Simulation summary

HSE06//r2SCAN+rVV10 run on single Au adatom on uncoated AlN(10-10) (remark: the same calculation in r2SCAN+rVV10 missed its lab check on barriers) finished: hopping barrier along the easiest diffusion direction = 0.656 eV, hopping barrier in the direction with the second-lowest diffusion barrier = 0.657 eV
HSE06 run on an adatom of B on free-standing monolayer h-BN (remark: such values missed their lab check) finished: (+/0) donor level above the valence band = 1.98 eV, ε(+1/0) − E_vac = -4.59 eV, acceptor ionization energy (0/-) = 4.36 eV, ε(0/-1) − E_vac = -2.21 eV
LAK on r2SCAN geometries run on amorphous indium gallium zinc oxide with an atomic ratio of In:Ga:Zn = 2:1:3, O atom (bonded to 3 In and 1 Ga; to 2 In and 1 Ga without the defect; 3.64 Å from the defect) at an O vacancy holding one H (charge -1; as H on metal; the missing O was bonded to 1 In, 2 Ga and 1 Zn; nearest metals Ga at 1.3 Å, In at 1.7 Å, Zn at 2.7 Å, Ga at 3.1 Å and Zn at 3.3 Å) (remark: such values missed their lab check; a learned potential made the glass; metals trap two of the electrons, and in HSE06 such forms are almost never as stable as charge +1) finished: ¹⁷O quadrupole coupling constant (C_Q) = -2.34 MHz
r2SCAN+SOC run on Ni3Sn-type LaAl3 (P63/mmc), r2SCAN structure finished: areal ballistic conductance for transport normal to the (0001) plane = 0.466 ×10¹⁵ S/m², areal ballistic conductance for transport normal to the (10-10) plane = 0.223 ×10¹⁵ S/m², areal ballistic conductance for transport normal to the (11-20) plane = 0.225 ×10¹⁵ S/m², areal ballistic conductance for transport normal to the (10-11) plane = 0.394 ×10¹⁵ S/m²
r2SCAN on r2SCAN+rVV10 geometries run on Si32C16O48H32 model of organosilicate glass (SiCOH) in which one bridge in four is CH2, one Kr atom, one cell's bottleneck, ring composition 10 Si, 3 C, 7 O, center 1.6 Å from the nearest unperturbed host atom, shortest guest–host distance 2.42 Å (Kr–H) (remark: not checked against measurements; the glass is a bond-switching model) finished: percolation barrier for permeation through the glass, measured from the free gas = 1.74 eV, diffusion activation energy ED (maximum along the most favourable pathway through the glass, measured from the most stable site) = 1.81 eV
scalar-relativistic PBE0 run on isolated neutral Y–Nb atom pair, lowest unrestricted SCF solution located (remark: unlike r2SCAN's) finished: Nα − Nβ at R = 0.3 Å = 2, Nα − Nβ at R = 1.3 Å = 2, Nα − Nβ at R = 1.4 Å = 2, Nα − Nβ at R = 1.5 Å = 2, Nα − Nβ at R = 1.6 Å = 2, Nα − Nβ at R = 1.8 Å = 2
ωB97M-V//r2SCAN+rVV10 run on α-cristobalite SiO2(101) with 4.9 single silanols per nm², reaction O-SiCl3* + H → O-SiCl2* + HCl (ligand's removal by a hydrogen atom; following O-H* + SiCl4 → O-SiCl3* + HCl; the grafted Si is bonded to one O of the surface), 1.63 nm² cell (remark: not checked against measurements) finished: adsorption energy of the reactant before it reacts (negative values mean binding) = 0.01 eV, ΔE_rxn from the separated reactants to the separated products = 0.40 eV, energy change from separated reactants to products still adsorbed on the surface = 0.10 eV, desorption energy of the gaseous product = 0.31 eV
r2SCAN run on zb-Al0.75Sc0.25N:Ge with Ge on 12.5% of cation sites and compensating cation vacancies on 4.17%, zero stress, one Al28Sc12Ge6N48 special quasirandom structure (SQS) (remark: not checked against measurements) finished: unit-cell parameter a = 4.515 angstrom
LAK on r2SCAN+rVV10 geometries run on Br-doped 2H-WS2 (P63/mmc) with 1.56% of S sites substituted (5.7×10²⁰ cm⁻³), layered crystal in bulk form, neutral dopant superlattice, r2SCAN+rVV10 cell parameters of the undoped host, SOC excluded (remark: not checked against measurements; its carriers are neither clearly free nor bound) finished: theoretical mean energy of the in-gap dopant band (majority spin, VBM = 0) = 1.14 eV, theoretical onset of the in-gap majority-spin impurity band (VBM set to zero) = 0.98 eV, theoretical majority-spin in-gap impurity band maximum above the valence band edge = 1.27 eV, fractional occupation of the majority-spin impurity band in the band gap = 59 %, Br character of the majority-spin in-gap impurity band = 8 %, contribution of the atoms neighboring Br to the majority-spin in-gap impurity band = 52 %
ωB97M-V//ωB97X-D3(BJ) run on the gas-phase dissociation Htriaz⁻ → CH3CHNNNHCH(CH3)2⁻ + CH3, parent molecule: 1,3-diisopropyltriazene (remark: not checked against measurements; more diffuse functions might bind the anion more; the ion is at best metastable) finished: energy change on dissociation at 0 K = 1.70 eV
r2SCAN run on TaN/RhAl(110) interface with a thin melt-quenched TaN layer on CsCl-type RhAl, layer coverage 44 nm⁻², mean over 2 configurations, surface supercell area 100 Å² (remark: a learned potential made the layer) finished: average interfacial Al-N bond length (added atoms to substrate) = 2.11 angstrom, average interfacial Al-Ta bond length (added atoms to substrate) = 3.01 angstrom, average interfacial Rh-Ta bond length (added atoms to substrate) = 2.81 angstrom
r2SCAN run on amorphous In-Zn oxide (In:Zn = 1:2), O atom (bonded to 1 In and 3 Zn at 1.95 to 2.32 Å), defect-free, quenched sample 1 (remark: such values missed their lab check; a learned potential made the glass) finished: ¹⁷O quadrupole coupling constant (C_Q) = -1.92 MHz, asymmetry parameter η of the electric field gradient tensor = 0.63
PBEsol run on Ca-doped polar orthorhombic ZrO2 (Pca2₁) with Ca on 3.12% of cation sites and charge-compensating vacancies on 1.56% of O sites, (111) film, -2% biaxial strain, Zr31CaO63 SQS cell, single domain, axis 1 = long axis, axis 3 ∥ P (fluorite reference) (remark: not checked against measurements) finished: elastic stiffness constant C44 = 79 GPa, elastic stiffness constant C55 = 81 GPa, elastic stiffness constant C66 = 114 GPa
optB86b-vdW run on 3R-stacked bilayer MoSe2 (AbA BcB), biaxially strained by +1%, stacking written from the bottom layer up, anion sites capitalized (remark: not checked against measurements; sensitive to the choice of valence shells) finished: interlayer spacing d (between the facing atomic planes) = 3.148 angstrom
r2SCAN run on ThCr2Si2-type BaRu2As2, crystal structure from r2SCAN finished: average carrier speed at the Fermi level = 4.87 ×10⁵ m/s
RPBE//r2SCAN+rVV10 run on Re(0001) with a terrace F density of 8.6 per nm², etch step *ReF5 + *F → ReF6(g) (the Re is an adatom, and takes F from the terrace), 1.05 nm² slab cell (remark: not checked against measurements; the open-shell product is less sure) finished: effective activation energy Ea,eff (largest uphill climb from any state to a later one, desorption included) = 1.38 eV
HSE06 on r2SCAN geometries run on amorphous indium-zinc oxide (2:1 In:Zn), In atom (bonded to 6 O at 2.11 to 2.37 Å), melt-quench model no. 1, without defects (remark: such values missed their lab check, which had only other elements; a learned potential made the glass) finished: indium-115 quadrupolar coupling C_Q = 189 MHz
r2SCAN+rVV10 run on clean (110) surface of RuAl, N atom (in C6H18N3Sn; bonded to 2 C and Sn; one of 2 alike) of reacted Sn(NMe2)4 (split into C6H18N3Sn (on Al and Ru) and C2H6N (on Al and Ru)), adsorbate coverage of 1.00 per nm² (remark: other products may be lower) finished: bond length d(N-C) = 1.44 angstrom, bond length d(N-Sn) = 2.06 angstrom, height h above the top non-H atom of the adsorbate-free slab = 3.8 angstrom
ωB97M-V/SMD//B3LYP-D4 run on aqueous cleavage of the Si-O bond of SiF3-OSiH3 (a cluster model of SiO2) by water (helped by NH4⁺), extra explicit waters: 3, etchant: 1 M, mechanism: associative (remark: this method missed its lab check) finished: third-intermediate (adduct) electronic energy relative to the reactants at infinite separation = -27.9 kJ/mol, electronic energy of TS4 (Si–O bond cleavage) relative to the separated reactants = -24.6 kJ/mol, electronic energy of the exit-channel complex relative to the separated-reactant asymptote = -28.5 kJ/mol
DD-r2SCAN run on A-La2O3, Zr-on-La substitution, spin-polarized, total moment 0 μB at charge state +1 and 1 μB at charge state 0, not the lowest-energy structure but a metastable one at charge state +1 (remark: from an extrapolated curve; such values missed their lab check) finished: structural relaxation energy of the q = 0 state from the atomic positions of the q = +1 state = 1.07 eV, mean number of phonons emitted (Huang–Rhys factor) on relaxing in charge state 0 from the charge +1 geometry = 31
r2SCAN run on 4H-SiC (P63mc) at a substitutional Te doping level of 3.8×10²⁰/cm³ (0.781% of Si lattice sites), neutral dopants periodically arranged on hexagonal sites (4 C neighbors, symmetry 3m), undoped lattice constants from r2SCAN, SOC omitted (remark: not checked against measurements; another form is close in energy, and other methods may prefer it) finished: M_rms·V_cell for dopant scattering of electrons (q = 1.18 Å⁻¹, states 0.00 eV from Ec) = 49 eV Å³
DD-r2SCAN run on cubic Y2O3, Hf-on-Y substitution, global-minimum configuration found for each charge state (remark: not checked against measurements) finished: minimum eigenvalue of the elastic dipole tensor P(q = +1), electron chemical potential at the VBM (positive for a defect that expands the host) = -9.0 eV, P2 (principal elastic dipole components ordered P1 ≤ P2 ≤ P3, positive = expansive), q = +1, EF = E_VBM = -8.1 eV, P_max(q = +1, EF = E_VBM), largest eigenvalue of the elastic dipole tensor (positive = expansion) = -6.4 eV
scalar-relativistic CCSD(T) run on isolated neutral F–Ca atom pair, lowest-energy state found, zero impact parameter, as a function of c.m. collision energy (remark: not checked against measurements) finished: distance of closest approach r0 at E = 1000 eV = 0.3719 angstrom, distance of closest approach r0 at E = 3000 eV = 0.2278 angstrom
harmonic transition-state theory on rev-vdW-DF2 run on O-transfer step from adsorbed N2O to the Ru(0001) surface, N2O* → N2* + O* (remark: this method missed its lab check on barriers) finished: log10(kf/s⁻¹) at 200 °C = 12.1, log10(kf/s⁻¹) at 300 °C = 12.2, log10(kf/s⁻¹) at 400 °C = 12.2, log10 of the site-normalized backward rate constant in s⁻¹ at unit coverages, 300 °C = -13.3, common logarithm of the reaction probability per molecule striking the surface from the gas at 300 °C = 0.0
rev-vdW-DF2//r2SCAN+rVV10 run on amorphous TiO2 film surface with an areal OH density of 4.1/nm², tetrakis(dimethylamido)titanium adsorbed on a full inhibitor layer of aniline (bound by aniline + OH* → C6H6N* + H2O; 2.7 per nm²), less one molecule per cell,, in-plane cell area 1.46 nm² (remark: not checked against measurements; one patch of a glass that a learned potential made) finished: molecular adsorption energy (negative if bound) = -1.23 eV
DD-r2SCAN run on β-Si3N4, Si vacancy, global-minimum configuration found for each charge state (remark: the supercell may bias an open shell's anisotropy; not checked against measurements) finished: dE_f/dε for biaxial strain in the (001) plane, tension positive, q = 0 = 83 meV/%, dE_f/dε for uniaxial stress ∥ [100] (ε > 0 in tension, q = 0, min. over orientations) = -25 meV/%, highest slope of formation energy vs. tensile strain among defect orientations, uniaxial stress along [100], charge 0 = 116 meV/%
r2SCAN run on monoclinic HfO2, Hf self-interstitial, net magnetization 0 μB (q = +4), 1 μB (q = +3) finished: mass-weighted lattice relaxation ΔQ between the +4 and +3 charge states = 1.98 amu^½ Å, peak atomic displacement for the +4/+3 charge-state pair = 0.09 angstrom
scalar-relativistic CCSD(T) run on isolated neutral B–O atom pair, lowest-energy state found, zero impact parameter, as a function of c.m. collision energy (remark: not checked against measurements) finished: distance of closest approach r0 at E = 1 eV = 0.888 angstrom, distance of closest approach r0 at E = 3 eV = 0.865 angstrom, distance of closest approach r0 at E = 10 eV = 0.806 angstrom, distance of closest approach r0 at E = 30 eV = 0.704 angstrom, distance of closest approach r0 at E = 100 eV = 0.540 angstrom, distance of closest approach r0 at E = 300 eV = 0.3496 angstrom
rev-vdW-DF2//r2SCAN+rVV10 run on initially bare MgO(100), after adsorbing 2.8 HBr per nm², reaction HBr(g) → HBr(surface, split or whole), 1.41 nm² cell (remark: not checked against measurements; a rebuilt layer, which a real surface needn't reach) finished: average ΔE of reaction over the coverage range from zero to the present coverage = -1.23 eV, mean ΔE_rxn from 0.7 nm⁻² up to this coverage = -1.22 eV
B2GP-PLYP-D3(BJ)//ωB97X-D3(BJ) run on the gas-phase dissociative ionization e⁻ + PbCl2 → PbCl + Cl⁺ + 2 e⁻ (remark: not checked against measurements) finished: thermodynamic energy threshold E_thr at 0 K = 16.27 eV
PBEsol run on Al3Ti (I4/mmm), randomly distributed O interstitials, DO22 structure, 6.2 defects/100 lattice sites finished: D_calc = 3.43 g/cm^3, volume change relative to the perfect crystal with the same number of lattice sites (uncertainty at least 0.5 percentage points) = 3.2 %
PBEsol ΔSCF on r2SCAN geometries run on molybdenite (MoS2) (P63/mmc), complex formed by a N-on-S substitution and a S vacancy, 2H polytype, at the measured lattice, charge +1, atom: N with 3 Mo at 1.93 Å, part of the defect (remark: such values missed their lab check) finished: N 1s core-level shift with respect to N_S in the -1 charge state = 2.05 eV